layered hexagonal AlN, P63/mmc starting geometry / r2SCAN / formation energy: -1.5 eV atom⁻¹ [experiment: AlN (hexagonal, P63mc): formation enthalpy = -318 kJ/mol (298 K)]
ZrAlC2 (space group P4/mmm) / PBE / formation energy: 0.0 eV atom⁻¹
Li2PbSiO4 (space group Pmmm, no. 47) / PBE+D3 (remark: doubtful: it includes the strain energy of another functional's geometry) / formation energy: -1.7 eV atom⁻¹
GeTi3C3Sn (space group Pmmm, no. 47) / LDA (remark: doubtful: it includes the strain energy of another functional's geometry) / formation energy: 0.1 eV atom⁻¹
A15 V3Si (space group Pm-3n) / MACE-MPA-0 (machine-learned potential) / formation energy: -0.5 eV atom⁻¹ [experiment: formation enthalpy = -150.62 kJ/mol (298 K)]
PbZnS2 (space group P3m1, no. 156) / LDA / formation energy: -0.6 eV atom⁻¹
Zn6S2Se3Te (space group Cm, no. 8) / PET-OMat-S (machine-learned potential) / formation energy: -0.7 eV atom⁻¹
Hf2TiGeO8 (space group Cm) / PBEsol / formation energy: -3.0 eV atom⁻¹
CsRb3Cr2F12 (space group P-4m2) / PBE+U / formation energy: -3.0 eV atom⁻¹
CrTaS2Se2 (space group P3m1, no. 156) / LDA (remark: doubtful: it includes the strain energy of another functional's geometry) / formation energy: -0.8 eV atom⁻¹
VZr2N3 (space group P-3m1) / LAK (remark: doubtful: it includes the strain energy of another functional's geometry) / formation energy: -1.5 eV atom⁻¹
Mo3WSe8 (space group Imm2, no. 44) / SevenNet-0 (machine-learned potential) (remark: doubtful: it includes the strain energy of another functional's geometry) / formation energy: -0.7 eV atom⁻¹
InGaSb2 (space group Cm, no. 8) / PBEsol / formation energy: -0.1 eV atom⁻¹
Li3Ag3PAs (space group P3m1, no. 156) / PBE / formation energy: -0.3 eV atom⁻¹
anatase HfO2 (space group I41/amd, no. 141) / SevenNet-0+D3(BJ) (machine-learned potential) / formation energy: -3.6 eV atom⁻¹ [experiment: HfO2 (phase not stated): formation enthalpy = -271 kcal/mol (298 K)]
2H-SiGe / r2SCAN (remark: doubtful: it includes the strain energy of another functional's geometry) / formation energy: 0.0 eV atom⁻¹